[r2SCAN+U] monoclinic MnO₆Si₂Zn (C2/c, #15): heat of formation = -2.63 eV atom⁻¹
[HSE06 + spin-orbit coupling] layered perovskite Li₂O₇SrTa₂ (I4/mmm, #139), n-type conduction: (PF/τ)_max (300 K) = 6.9 ×10¹⁰ W/(m K² s), (PF/τ)_max (600 K) = 20 ×10¹⁰ W/(m K² s), (PF/τ)_max (900 K) = 33 ×10¹⁰ W/(m K² s)
[r2SCAN+U] Al2CrO5 (C2/c), at 300 K: 50% thermal conductivity accumulation frequency = 117 cm^-1, 90% thermal conductivity accumulation frequency = 306 cm^-1
[r2SCAN + spin-orbit coupling] perovskite GaO₃Y, p-type carriers: thermoelectric power (TEP) at 600 K with doping of 1e+18 per cubic centimetre = 854 uV/K, thermoelectric power (TEP) at 600 K with doping of 1e+19 per cubic centimetre = 655 uV/K, thermoelectric power (TEP) at 600 K with doping of 1e+20 per cubic centimetre = 458 uV/K, thermoelectric power (TEP) at 600 K with doping of 1e+21 per cubic centimetre = 266 uV/K
[r²SCAN] tetragonal intermetallic LaAgGa₂Al₄ (P4/mmm, #123): ρ (I ∥ a) at room temperature = 25 μΩ·cm, ρ (I ∥ c) at room temperature = 40 μΩ·cm
[r²SCAN] Ti3O3N2 (Cm): most intense Raman peak = 667 cm^-1, area % of the strongest Raman peak = 9, scattering efficiency per unit path length and solid angle of the strongest Raman peak = 1100 ×10⁻⁹ per cm per sr, differential Raman cross section per unit volume summed over all lines = 13000 ×10⁻⁹ per cm per sr, ⟨ε∞⟩ = 7.88
[r²SCAN] monoclinic strontium ruthenium oxide SrRuO₃ (C2/m, #12), at T = 300 K: lattice thermal conductivity (κl) along [100] = 6.5 W/mK, b-axis lattice thermal conductivity = 17 W/mK, c-axis phonon thermal conductivity kph = 7.7 W/mK; vs observed: SrRuO3 (perovskite, Pnma): thermal conductivity = 5.97 W/(m K)
[r2SCAN+rVV10] rhombohedral sodium lanthanum selenide NaLaSe₂ (R3̄m, #166) (remark: without LO-TO splitting): highest optical phonon frequency at Γ = 184 cm^-1
[r2SCAN+rVV10] GeS (P21/m), at 300 K: phonon thermal conductivity = 4.4 W/mK, lattice contribution to thermal conductivity in the isotopically pure limit = 4.4 W/mK, lattice thermal conductivity of a polycrystal with 100 nm grains = 3.2 W/mK, phonon thermal diffusivity = 2.5 mm²/s, volumetric heat capacity at constant volume = 1.78 MJ/(m³ K), heat-capacity-weighted mean anharmonic linewidth relative to frequency (%) = 3.0; vs observed: GeS (Pnma): thermal conductivity = 2 W/(m K) (single crystal, 298 K, approximate)
[r2SCAN and HSE06] monoclinic lanthanum copper oxide La₄CuO₇ (C2/m, #12): vibrational frequency with the highest IR intensity = 277 cm^-1, maximum IR mode intensity = 2727 km/mol, sum of IR intensities = 10539 km/mol, ωLO,max = 605 cm^-1
[HSE06] monoclinic Ca₂MnO₆Sb (P2₁/m, #11): ion-clamped dielectric constant = 4.22, optical refractive index = 2.05, optical birefringence = 0.176, sub-bandgap reflectance = 0.119, optical polarizability = 14.6 Å³ per formula unit
[r²SCAN] rhombohedral calcium rhodium oxide Ca₃RhO₆ (R3̄, #148), at T = 300 K: lattice thermal conductivity along the a axis within a single 100 nm grain = 4.5 W/mK, intragrain lattice thermal conductivity along b for a grain size of 100 nm = 4.5 W/mK, phonon thermal conductivity in the c direction inside one 100 nm grain = 3.9 W/mK
[HSE06 + spin-orbit coupling] orthorhombic barium aluminum oxide Ba₂Al₂O₅ (Imma, #74), p-type carriers: thermoelectric power (TEP) at room temperature with doping of 1e+18 per cubic centimetre = 681 uV/K, thermoelectric power (TEP) at room temperature with doping of 1e+19 per cubic centimetre = 483 uV/K, thermoelectric power (TEP) at room temperature with doping of 1e+20 per cubic centimetre = 292 uV/K, thermoelectric power (TEP) at room temperature with doping of 1e+21 per cubic centimetre = 142 uV/K
[r²SCAN] wolframite-type MgWO4 (P2/c), at 300 K: 50% thermal conductivity accumulation frequency = 73 cm^-1, 90% thermal conductivity accumulation frequency = 289 cm^-1
[r2SCAN+U] monoclinic strontium manganese tungsten oxide Sr₂MnWO₆ (P2₁/c, #14), at T = 300 K: median phonon mean free path for heat conduction = 22 nm, median vg (heat carriers) = 2.8 km/s, median heat-carrier lifetime = 8.0 ps
[r²SCAN] cubic LiSbZn: most intense Raman peak = 291 cm^-1, area % of the strongest Raman peak = 88, scattering efficiency per unit path length and solid angle of the strongest Raman peak = 4900 ×10⁻⁹ per cm per sr, differential Raman cross section per unit volume summed over all lines = 5600 ×10⁻⁹ per cm per sr, ⟨ε∞⟩ = 12.46
[r²SCAN] KAsO2 (Pbcm), at 300 K: 50% thermal conductivity accumulation frequency = 58 cm^-1, 90% thermal conductivity accumulation frequency = 320 cm^-1
[HSE06] orthorhombic strontium yttrium oxide SrY₂O₄ (Pnma, #62): ion-clamped dielectric constant = 3.67, optical refractive index = 1.92, optical birefringence = 0.044, sub-bandgap reflectance = 0.099, optical polarizability = 11.5 Å³ per formula unit
[r²SCAN] Mg3InGaO6 (R3m), at 300 K: 50% quantile of the κL-weighted phonon frequency distribution for a 100 nm grain size = 140 cm^-1, 90% quantile of the κL-weighted phonon frequency distribution for a 100 nm grain size = 310 cm^-1
[r²SCAN] YAsSe (Pnma): rms vibrational amplitude of Y in the a direction at 298 K = 0.084 Å, root mean square displacement (RMSD) of Y along the crystallographic b axis at 298 K = 0.074 Å, √⟨u_c²⟩ of Y at 298 K = 0.076 Å, rms vibrational amplitude of As in the a direction at 298 K = 0.084 Å, root mean square displacement (RMSD) of As along the crystallographic b axis at 298 K = 0.084 Å, √⟨u_c²⟩ of As at 298 K = 0.084 Å
[r²SCAN] hexagonal neodymium beryllium chromium sulfide Nd₃BeCrS₇ (P6₃, #173): mean on-site interatomic force constant (IFC) for Nd = 125 N/m, mean on-site interatomic force constant (IFC) for Be = 122 N/m, mean on-site interatomic force constant (IFC) for Cr = 177 N/m, mean on-site interatomic force constant (IFC) for S = 120 N/m
[HSE06 + spin-orbit coupling] orthorhombic magnesium niobium oxide MgNb₂O₄ (Pbcm, #57), p-type carriers: thermoelectric power (TEP) at 900 K with doping of 1e+18 per cubic centimetre = 594 uV/K, thermoelectric power (TEP) at 900 K with doping of 1e+19 per cubic centimetre = 396 uV/K, thermoelectric power (TEP) at 900 K with doping of 1e+20 per cubic centimetre = 208 uV/K, thermoelectric power (TEP) at 900 K with doping of 1e+21 per cubic centimetre = 81 uV/K
[HSE06 + spin-orbit coupling] monoclinic indium gallium aluminum oxide InGaAl₂O₆ (C2/c, #15), n-type conduction: (PF/τ)_max (300 K) = 2.5 ×10¹⁰ W/(m K² s), (PF/τ)_max (600 K) = 6.9 ×10¹⁰ W/(m K² s), (PF/τ)_max (900 K) = 12 ×10¹⁰ W/(m K² s)
[r2SCAN and r2SCAN+rVV10] CdInPS (R3m) (remark: signs depend on the cell's orientation): optical-phonon contribution to the Pockels tensor element r33 = 0.21 pm/V, optical-phonon contribution to the Pockels tensor element r22 = -0.16 pm/V, optical-phonon contribution to the Pockels tensor element r51 = 0.18 pm/V, optical-phonon contribution to the Pockels tensor element r13 = 0.11 pm/V